First-principles data

FePtNi2 (Cmmm) by DFT-PBEsol → near-Fermi-level density of states (DOS, window half-width ≈ 0.4 eV) 1.029 states/eV per atom, spin polarisation near the Fermi level -51.85 %, modulus of rigidity (Hill average) 101.8 GPa, E_VRH 266.8 GPa, largest local spin magnetic moment μ_spin 2.919 μB
Hf₄CN₃ (Pm-3m) by SCAN → near-Fermi-level density of states (DOS, window half-width ≈ 0.4 eV) 0.244 states/eV per atom, formation energy referenced to the Fm-3m phases of HfN and HfC -51.73 meV atom⁻¹